Simulation summary

## Pb₅S₄Te [R-3m]
r2SCAN results
computed bandgap energy: 0.8 eV

## WMoO₆ [Pmn2₁], freestanding sheet, number of layers: 2
PBE results
electron affinity (EA): 7.0 eV

## HfTi₃Si₄ [Pm], Sc_{Hf} center, 1 of 4 replaced
PBE results
unit-cell parameter a: 5.082 Å
lattice constant b: 3.675 Å
lattice constant c: 6.661 Å
average nearest-neighbor distance at the 7-coordinate dopant site: 2.703 Å
volume change per atom: 0.198 %

## BiAsSeTe₂ [R3m], freestanding sheet, 1 monolayer
HSE06@PBE results
computed bandgap energy: 1.3 eV